| formula | case | theory | remark | equilibrium charge state for E<sub>F</sub> = E<sub>VBM</sub> of a-La<sub>2</sub>O<sub>3</sub> [e] | most stable charge state when E<sub>F</sub> lies at the CBM of a-La<sub>2</sub>O<sub>3</sub> [e] |
|---|---|---|---|---|---|
| oxygen vacancy near the a-La<sub>2</sub>O<sub>3</sub>/a-SiO<sub>2</sub> interface | in the amorphous La<sub>2</sub>O<sub>3</sub>, 1.8 Å away from interface 1 | HSE06 | one site in one model; shallow levels aren't counted; the defect moves or rebonds away from this site; a lower structure may be missing | 2 | 0.00 |